Calculated properties

We ran GGA-PBEsol on a rhenium-for-bismuth substitution (ReBi) in bismuth oxyselenide (I4/mmm) (1 in every 18 substituted) (remark: doubtful: the result may have an error that comes from the set-up or the analysis) and found that its largest spin moment on one atom is 0.832 μB.
When a neutral vacancy on the cadmium sublattice (VCd) (next to 3 Se and 1 Te) in Cd3Se2Te2Zn (R3m) (simulation box of 32 atoms) is calculated with r2SCAN meta-GGA, the mean outward shift of the defect site's first shell of neighbours is -0.149 Å and the largest shift of a host atom is 0.197 Å.
We ran GGA-PBEsol on ScAlN2 (P-4m2) and found that its shear modulus (Hill average) is 58.24 GPa, its Young's modulus (Hill average) is 156.7 GPa, its energy of mixing from AlN and ScN in the F-43m structure is 101.2 meV/atom, its Poisson's ratio (Hill average) is 0.345, its longitudinal speed of sound in a polycrystal is 8.544 km/s and its transverse speed of sound in a polycrystal is 4.152 km/s.
When As substituting for Se (next to 1 Mn and 3 Sb) in MnSb4Se7 (C2/m) (1 in 21) is calculated with DFT-LDA (remark: not the ground state), the net spin moment of the cell is 14 μB and the largest spin moment on one atom is 4.483 μB.
We ran HSEsol on the (100) surface of CsNa2H3 (Immm) (8.2 Å film) and found that its calculated smallest direct gap is 3.748 eV.
When a selenium-for-sulfur substitution (SeS) (next to 1 Zn) in In2S5Zn2 (R3m) (1 in every 20 substituted) is calculated with rev-vdW-DF2, the calculated gap between filled and empty levels is 0.100 eV.
When K4Pd2H6BrCl (Imm2) is calculated with DFT-LDA (remark: doubtful), the hole mass (harmonic mean over directions) is 1.016 m_e.
We ran r2SCAN meta-GGA on CrMnV2 (Fm-3m) and found that its calculated band gap is 0.00 eV.